Crystal & Symmetry & Functional & Remark & Energy of mixing from Zr3O2 and Zr3N2 in the R-3c structure [meV/atom] \\
\hline
Zr$_3$ON & R3c & WC & doubtful: it includes the strain energy of another functional's geometry & -11.07 \\